r²SCAN on r²SCAN+rVV10 geometries predicts that a free-standing (001) film of 6 cation layers cut from brookite (Pbca) TiO2 (indexed on a 9.2 × 5.4 × 5.1 Å cell, with 5 H2O taken up on each face per 50 Å² cell) (remark: not checked against measurements; these methods wrongly put other TiO2 phases below rutile) has an energy relative to the bulk rutile (P42/mnm) phase and free H2O at 0 K of -144.1 meV per cation and an energy of the crystal that it was cut from relative to the bulk rutile (P42/mnm) phase of -28.7 meV per cation.
LDA on r²SCAN+rVV10 geometries predicts that a free-standing GeO₂(110) thin film (rutile, P42/mnm, 4 cation layers) (2 by 1 cell, each surface having taken up 1 H₂O for every 36 Å²) (remark: not checked against measurements) has an energy relative to the bulk rutile (P42/mnm) phase and free H2O at 0 K of 136.5 meV per cation.